Q: What does r2SCAN+rVV10 give for oxygen vacancy near the GeO2/Ge(001) interface (0.6 Å into the amorphous GeO2 from interface 1, total charge 0, reaction: among the atoms of Ge-Ge + NH3, a step that breaks N-H and forms Ge-H) (remark: one path at one site in one model; a more direct path may be much lower; an end point may not be fully relaxed; not checked against measurements)?
A: The energy of the transition state relative to the neutral site alone and NH3 in the gas is -0.48 eV.